Calculated properties

r2SCAN on r2SCAN+rVV10 geometries gives a free-standing (001) slab of monoclinic (P21/c) ZrO2 with 6 cation layers (2×1 cell, bare, doped with 1 Sn for Zr per 54 Å² cell, dopants in the outermost cation layer) (remark: not checked against measurements) a solution energy (taking up rutile SnO2 and giving off monoclinic ZrO2) of 0.230 eV per Sn and a change on doping in the vacuum-level step (face near the dopants minus far face) of 0.27 eV.